First-principles data

r²SCAN gives CoMn4Ti5 in P4/mmm a shear modulus of 65.7 GPa, a Young's modulus of 167 GPa and a universal anisotropy index of 0.37. r²SCAN predicts that B2CaIrO6 in R-3 has a quadrupole coupling size (Ir) of 785 MHz, a highest NQR line (Ir) of 394 MHz, a field gradient Vzz (B) of 2.84 ×10²¹ V/m², a quadrupole coupling size (B) of 2.79 MHz and a highest NQR line (B) of 1.39 MHz. r²SCAN predicts that O12S3SnZn in R3c has a gap slope with pressure of 256 meV/GPa. r2SCAN+U gives FeO4Os in I41md a rms displacement along one axis at 0 K (Fe) of 0.039 Å, a rms displacement along one axis at 0 K (Os) of 0.025 Å and a rms displacement along one axis at 0 K (O) of 0.052 Å. r2SCAN+rVV10 predicts that InMnS5Sn2 in P21 has a mean electron effective mass of 2.90 m_e. HSE06+SOC predicts that AlBa3P3 in Cmce has a undoped Seebeck coefficient (a, 600 K) of -858 μV/K, a undoped Seebeck coefficient (b, 600 K) of 206 μV/K, a undoped Seebeck coefficient (b, 900 K) of 3 μV/K and a undoped Seebeck coefficient (c, 600 K) of -409 μV/K. r²SCAN predicts that V2AuAl in P4/mmm has a quadrupole coupling size (Au) of 409 MHz and a highest NQR line (Au) of 205 MHz. r2SCAN with HSE06 band edges gives calcium-site lithium in Ca2LaNbO6 in Pc (2a site at x = 0.23, y = 0.25, z = 0.75, growth conditions giving the lowest defect formation energy) a formation energy with Fermi level in mid gap of 0.15 eV.